Simulation summary

Ge (Fd-3m, no. 227), ordered alloy with Ga substituting for 1 of 16 Ge atoms, cell formula Ge15Ga, SG F-43m, charge 0, shear plane (111), shear direction [11-2], other σ_ij = 0 / PBEsol / shear stress based on instantaneous area at a shear strain γ of 1.4% 0.42 GPa / shear stress based on instantaneous area at a shear strain γ of 3.5% 1.08 GPa / shear stress based on instantaneous area at a shear strain γ of 7% 2.06 GPa / shear stress based on instantaneous area at a shear strain γ of 10.5% 3.00 GPa / shear stress based on instantaneous area at a shear strain γ of 14% 3.79 GPa / shear stress based on instantaneous area at a shear strain γ of 17.5% 4.35 GPa
InP (F-43m, no. 216), ordered alloy with Sn substituting for 1 of 8 In atoms, cell formula In7SnP8, SG F-43m, charge 0, shear plane (111), shear direction [11-2], other σ_ij = 0 / RPBE / shear stress based on instantaneous area at a shear strain γ of 21% 2.61 GPa / shear stress based on instantaneous area at a shear strain γ of 24.5% 2.85 GPa / shear stress based on instantaneous area at a shear strain γ of 28% 3.04 GPa / shear stress based on instantaneous area at a shear strain γ of 31.5% 3.19 GPa / shear stress based on instantaneous area at a shear strain γ of 35% 3.29 GPa / shear stress based on instantaneous area at a shear strain γ of 38.5% 3.35 GPa
tetragonal TaAl3 (I4/mmm, no. 139), D0₂₂ structure, P = 4 GPa held constant, shear system (001)[010], other stresses relaxed, stress and strain taken relative to the state at pressure / PBEsol / shear stress based on instantaneous area at a shear strain γ of 21% 18.3 GPa
hexagonal Co (P63/mmc, no. 194), [1-100] shear on (0001) at fixed hydrostatic p = 4 GPa, other σ_ij relaxed, σ and ε taken with respect to the unsheared state at p / PBEsol / shear stress based on instantaneous area at a shear strain γ of 14% 4.43 GPa
rhombohedral GeTe (R3m, no. 160), polar rhombohedral phase, resolved shear on (0001) in [-12-10], other stresses zero / PBEsol (remark: past the peak, where the crystal may have given way) / shear stress based on instantaneous area at a shear strain γ of 2.2% 0.35 GPa
tetragonal TiO2 (P42/mnm, no. 136), rutile-type, (110)[001] shear, all other stress components relaxed / PBEsol / shear stress based on instantaneous area at a shear strain γ of 1.4% 1.67 GPa
cubic CeO2 (Fm-3m, no. 225), C1 fluorite lattice, fully relaxed shear along [100] on the (001) plane / PBEsol / shear stress based on instantaneous area at a shear strain γ of 21% 11.9 GPa / shear stress based on instantaneous area at a shear strain γ of 24.5% 13.6 GPa
tetragonal TiAl3 (I4/mmm, no. 139), D0₂₂, shear (010)/[100], all other stress components relaxed / r2SCAN / shear stress based on instantaneous area at a shear strain γ of 21% 21.3 GPa / shear stress based on instantaneous area at a shear strain γ of 24.5% 21.7 GPa / shear stress based on instantaneous area at a shear strain γ of 28% 21.0 GPa